DFT results

Calculations on In5NAs3Sb in R3m with PET-OMAD-S (machine-learned potential) yield a lowest zone-centre optic mode frequency (negative when imaginary) of 15.55 cm-1. With hybrid DFT (HSE06), we obtain for the Pb_Ga defect in tetragonal ordered In0.75Ga0.25N in P-4m2, no. 115 (on 1 of 8 sublattice sites) (remark: doubtful: the moment doesn't fit the electron count, so bands are partly filled on this k-mesh) a theoretical largest energy gap near the Fermi level of 0.441 eV, a theoretical gap between the highest occupied and lowest unoccupied levels of 0.000 eV, a total spin moment per cell of 0.750 μB and a highest spin moment of any atom of 0.098 μB. Calculations on the neutral H_i defect in trigonal Cs2LaLuS4 in P-3m1, no. 164 (32-site supercell, all Δμ = 0 relative to the elemental phases) with r²SCAN+rVV10 yield a formation energy of 1.76 eV. With r²SCAN+D3(BJ), we obtain for a free-standing 2D crystal of rhombohedral Cu2SnCl6 in R-3, no. 148 (thickness 1 layer) a cleavage energy Ecl of 0.26 J/m^2. With r²SCAN+D3(BJ)-ATM, we obtain for the S_O defect in anti-K2NiF4-type Ca4Bi2O (on 1 of 5 sublattice sites) a substitutional energy of 2.23 eV. Calculations on the Mg_V defect in corundum-type V2O3 in R-3c, no. 167 (6.25% Mg doping) with DFT (r2SCAN) yield a cell parameter a of 4.971 angstrom, a c of 13.97 angstrom, a mean dopant–neighbour distance over the 6 closest atoms of 2.086 angstrom and a ΔV_atom/V_atom of -0.402 %. With DFT (r2SCAN), we obtain for monoclinic ordered Hf0.5Ti0.5Au in C2/m, no. 12 an average distance from Ti to its 12 nearest neighbors of 2.956 angstrom and an average distance from Hf to its 12 nearest neighbors of 2.982 angstrom. Calculations on rhombohedral InCrO2 in R-3m, no. 166 with PBEsol+DMFT yield a largest screened d-shell local moment in the paramagnetic phase of 2.926 μB and a largest instantaneous d-shell magnetic moment of 3.067 μB. With TM, we obtain for orthorhombic Mn3Al3SiGe2 in Fmm2, no. 42 a MnAlSi–MnAlGe mixing energy (I4mm endmembers as reference) of 7.929 meV/atom. Calculations on the (100) surface of MoCr4 in I4/m (9.7 Å film) with MS0 yield a N(E) within ~0.2 eV of EF of 0.823 states/eV per atom. With r²SCAN+rVV10, we obtain for monoclinic Mg2ZrO4 in C2/m, no. 12 a formation energy per atom of -3.24 eV/atom. Calculations on tetragonal Cs4SnPb3Br12 in I4/m, no. 87 with DFT (r2SCAN) yield an electron effective mass m* of 0.23 m₀. Calculations on the neutral Ni_Mg defect (next to 10 Mg, 1 Ni and 1 Sn) in hexagonal Mg14NiSn in P-6m2, no. 187 (32-site supercell, all Δμ = 0 relative to the elemental phases) with MACE-MPA-0 (machine-learned potential) yield a formation energy of 0.21 eV. Calculations on tetragonal BaAuZnGa2(100) surface in I-4m2, no. 119 (film thickness 9.2 Å) with DFT (r2SCAN) yield a ⟨dNN⟩ of 2.744 angstrom, a film thickness measured between the outermost atomic centers of 7.140 angstrom and a minimum atomic pair distance r_min of 2.523 angstrom. Calculations on triclinic Li5CuO4 in P-1, no. 2 with SevenNet-0 (machine-learned potential) yield a lowest zone-centre optic mode frequency (negative when imaginary) of 144.6 cm-1. Calculations on tetragonal V5Al3 in I-4m2, no. 119 with DFT-PBEsol yield a compression modulus of 163 GPa. Calculations on monoclinic MgBe2Se3(010) surface in Cc, no. 9 (film thickness 11.5 Å) with DFT (r2SCAN) yield a theoretical VBM–CBM gap of 3.35 eV. With DFT (r2SCAN), we obtain for monoclinic AuAsTe(001) surface in C2/m, no. 12 (film thickness 13.1 Å) a WF of 4.62 eV. With DFT (r2SCAN), we obtain for GaAl2N2P in Cm a cell parameter a of 17.63 angstrom, a cell length b of 3.367 angstrom, a c of 5.512 angstrom, a density ρ of 3.708 g cm⁻³, a ⟨dNN⟩ of 1.980 angstrom and a ∠(a, c) of the conventional cell of 90.34 °. Calculations on tetragonal Cs2CuBrCl6(100) surface in I4/mmm, no. 139 (film thickness 15.0 Å) with DFT-PBEsol yield an E_vac − E_CBM of 5.92 eV. With DFT (r2SCAN), we obtain for rhombohedral Ni2Se3(10-11) surface in R-3c, no. 167 (film thickness 10.0 Å) a N(E) within ~0.2 eV of EF of 0.554 states/eV per atom. With rVV10, we obtain for a sheet of RuI3 in R-3 (2 layers) a cleavage energy Ecl of 0.36 J/m^2. With DFT-PBEsol, we obtain for monoclinic Ba2ThCu2Se5 in C2/m, no. 12 an electron effective mass m* of 0.44 m₀. With DFT-PBEsol, we obtain for monoclinic Y4CoAg(100) surface in C2/c, no. 15 (film thickness 12.2 Å) an E_surf of 1.19 J/m^2. Calculations on the (110) surface of BeTlCl3 in C2/m (13.6 Å film) with vdW-DF2 yield an ionisation energy of 7.27 eV. Calculations on tetragonal AgBGeO4(100) surface in I-4, no. 82 (film thickness 9.7 Å) with hybrid DFT (HSE06) yield a theoretical VBM–CBM gap of 3.29 eV. Calculations on the Zn_Mg defect (site 5 of 5) in hexagonal Mg15Co in P-6m2, no. 187 (on 1 of 45 sublattice sites) with DFT (r2SCAN) yield a cell parameter a of 6.257 angstrom, a c of 10.07 angstrom and a mean dopant–neighbour distance over the 12 closest atoms of 3.049 angstrom. Calculations on the Li_Pd defect in tetragonal Y3Pd2Zn in P4/mmm, no. 123 (on 1 of 8 sublattice sites) with DFT (r2SCAN) yield a substitutional energy of 1.78 eV. Calculations on tetragonal BaNiPdP4 in I-4m2, no. 119 with DFT-PBEsol yield a mean atomic volume of 18.2 Å3/atom. With hybrid DFT (HSE06), we obtain for the B_N defect in θ-TaN (on 1 of 18 sublattice sites) (remark: doubtful: it includes the strain energy of another functional's geometry) a substitutional energy of 3.40 eV. With DFT (r2SCAN), we obtain for orthorhombic LaIrAl2(110) surface in Cmcm, no. 63 (film thickness 7.8 Å) an E_surf of 1.50 J/m^2. With DFT (r2SCAN), we obtain for the (110) surface of Hf2TaAu in P4/mmm (7.1 Å film) a theoretical VBM–CBM gap of 0.00 eV.